DFT results

| Crystal | Case | Method | Remark | NQCC C_Q for Ga-71 [MHz] |
|---|---|---|---|---|
| amorphous In-Ga-Zn oxide (In:Ga:Zn = 2:1:1) | Ga atom (bonded to 4 O at 1.82 to 1.97 Å), defect-free, quenched sample 7 | r²SCAN with semicore states | such values missed their lab check; a learned potential made the glass; the sign means little, as η is near 1 | 23.7 |